Computed values

We ran ωB97X-D3(BJ) on the gas-phase ligand exchange WH(O)Cl3 + BH3 → WH2(O)Cl2 + BH2Cl and found that its W-H distance (new bond, first product) is 1.68 Å, its Mayer bond order of the new W-H bond in the first product is 0.92 and its Hirshfeld charge of W in the first product is 0.60 e.